Within BLYP, Au substituting for Mg in geikielite (MgTiO3) (space group R-3) (1 in 8) (remark: doubtful: it includes the strain energy of another functional's geometry) is found to have a ΔE_sub of 7.81 eV. A Sr-for-La substitution in orthorhombic lanthanum titanium trioxide (space group Pnma) (substituted fraction x = 1/8) was studied in PBEsol, where its ΔE_sub equals -0.23 eV. Within PBEsol, Au substituting for Zr in ZrO2 (space group P42/nmc) (1 in 16) is found to have a ΔE_sub of 12.07 eV. Within PBEsol+D3(BJ), a Pb-for-Ga substitution in orthorhombic GaCdNO (space group Pca21) (substituted fraction x = 1/8) (remark: doubtful: it includes the strain energy of another functional's geometry) is found to have a ΔE_sub of 3.23 eV. Within TM, a Mo-for-W substitution in orthorhombic W2C (tungsten hemicarbide) (space group Pbcn) (substituted fraction x = 1/16) (remark: doubtful: it includes the strain energy of another functional's geometry) is found to have a ΔE_sub of -0.23 eV. Within HSE06, a Si-for-In substitution (site 2 of 2) in tetragonal Al2In3As5 (space group I-4m2) (substituted fraction x = 1/9) is found to have a ΔE_sub of 1.67 eV. Within PET-OMat-S (machine-learned potential), Au substituting for Pd in Ca3PdAg2 (space group P4/mmm) (1 in 4) is found to have a ΔE_sub of -0.24 eV. An Au-for-Mg substitution (next to 4 Ag and 2 Mg) in monoclinic Ag2Mg3Sr2 (space group C2/m) (substituted fraction x = 1/12) was studied in HSE06 (remark: doubtful: it includes the strain energy of another functional's geometry), where its ΔE_sub equals -0.63 eV. A La-for-Sr substitution in tetragonal Bi6CaSr (space group P4/mmm) (substituted fraction x = 1/4) was studied in r2SCAN (remark: doubtful), where its ΔE_sub equals -0.48 eV. Within HSE06, a W-for-Pt substitution (11-fold site) in trigonal Pt2Ge (space group P31m) (substituted fraction x = 1/18) (remark: doubtful: it includes the strain energy of another functional's geometry) is found to have a ΔE_sub of 2.88 eV. Within PBEsol, an Au-for-Ag substitution in rhombohedral AlCuAg2Sc4 (space group R-3m) (substituted fraction x = 1/8) is found to have a ΔE_sub of -1.11 eV. A Sb-for-Sn substitution (site 1 of 3) in orthorhombic Sn4ZnPd3La2 (space group C222) (substituted fraction x = 1/12) was studied in SG4, where its ΔE_sub equals 0.13 eV. An I-for-Br substitution in hexagonal NaBrF2 (space group P63/mmc) (substituted fraction x = 1/8) was studied in r2SCAN, where its ΔE_sub equals -0.28 eV. Within PBEsol, a Sn-for-Se substitution in B1 cadmium(II) selenide (substituted fraction x = 1/16) (remark: doubtful) is found to have a ΔE_sub of 2.16 eV. A Hf-for-Ti substitution (3-fold site) in Ti3C2Si MAX phase (substituted fraction x = 1/24) was studied in r2SCAN, where its ΔE_sub equals 0.22 eV. Within LDA, a Si-for-Sb substitution (site 3 of 3) in triclinic In6AsSb5 (space group P-1) (substituted fraction x = 1/10) (remark: doubtful: it includes the strain energy of another functional's geometry) is found to have a ΔE_sub of 0.88 eV. Within r2SCAN, an Au-for-Rh substitution (10-fold site) in hexagonal Ga6Rh4Y (space group P-6m2) (substituted fraction x = 1/12) is found to have a ΔE_sub of 0.64 eV. A Sb-for-Te substitution (site 3 of 3) in triclinic Pt5Se7Te3 (space group P1) (substituted fraction x = 1/6) was studied in HSE06+D3(BJ) (remark: doubtful: it includes the strain energy of another functional's geometry), where its ΔE_sub equals -0.17 eV. A Ga-for-Sn substitution (8-fold site) in hexagonal Sn4Hf5 (space group P63/mcm) (substituted fraction x = 1/16) was studied in r2SCAN, where its ΔE_sub equals -0.86 eV. A Hg-for-In substitution (16-fold site) in rhombohedral In6Cu7 (space group R-3m) (substituted fraction x = 1/24) was studied in PET-OMAD-S (machine-learned potential), where its ΔE_sub equals 0.02 eV. An Ag-for-Cd substitution (site 1 of 2) in triclinic CdMgTe2 (space group P1) (substituted fraction x = 1/8) was studied in PBEsol, where its ΔE_sub equals 1.48 eV. A Sb-for-Ir substitution in A15 IrNb3 (substituted fraction x = 1/8) was studied in PET-OMAD-S (machine-learned potential), where its ΔE_sub equals 0.78 eV. Within HSE06, an As-for-P substitution in orthorhombic Ag2PO4 (space group Fddd) (substituted fraction x = 1/6) is found to have a ΔE_sub of 3.96 eV. Within r2SCAN+SOC, an Ag-for-Au substitution in cubic BiAu4Ba (space group F-43m) (substituted fraction x = 1/16) (remark: doubtful: it includes the strain energy of another functional's geometry) is found to have a ΔE_sub of 0.10 eV. Within r2SCAN, N substituting for P (site 2 of 3) in Al7P3AsSb3 (space group R3m) (1 in 9) is found to have a ΔE_sub of 0.87 eV. Within r2SCAN, a Si-for-S substitution in famatinite Cu3SbS4 (substituted fraction x = 1/16) is found to have a ΔE_sub of 1.92 eV. A vanadium-for-Cu substitution in stannite-type SnHgCu2Te4 (substituted fraction x = 1/8) was studied in PBEsol (remark: doubtful), where its ΔE_sub equals 1.04 eV. Within r2SCAN+D3(BJ)-ATM, Lu substituting for Sr in SrBi2O4 (space group C2/m) (1 in 4) is found to have a ΔE_sub of -0.56 eV. Within mBEEF, a Sb-for-Ti substitution in C15 Cr2Ti (substituted fraction x = 1/8) is found to have a ΔE_sub of 0.13 eV. Within PBEsol, Pd substituting for Co in CoPt6In (space group Pmmm) (1 in 4) is found to have a ΔE_sub of 0.19 eV. A Ni-for-Pd substitution (5-fold site) in rhombohedral Sn2Pd4Mg (space group R-3m) (substituted fraction x = 1/16) was studied in PBEsol, where its ΔE_sub equals 0.87 eV. A Pt-for-Al substitution in cubic double perovskite strontium aluminum tantalate (substituted fraction x = 1/4) was studied in LDA (remark: doubtful: it includes the strain energy of another functional's geometry), where its ΔE_sub equals 8.96 eV.